DFT results

DFT (PBEsol) predicts that SrBi2O6 [P-31m] (+3% uniaxial strain along [0001]) has a lowest ω_opt(Γ) (< 0 if imaginary) of 81.14 cm^-1, a ⟨ε∞⟩ of 4.376 and a directionally averaged long-wavelength refractive index of 2.092.

DFT-LDA gives a 2D slab of Ga2TeSe (+4.5% uniaxial strain along a shortest lattice vector) a lowest ω_opt(Γ) (< 0 if imaginary) of 47.21 cm^-1.

DFT (PBEsol) gives WRuIrCo [Pmmm] a lowest ω_opt(Γ) (< 0 if imaginary) of 99.05 cm^-1.

rVV10 predicts that Sn3BrI5 [P3m1] has a lowest ω_opt(Γ) (< 0 if imaginary) of 15.69 cm^-1.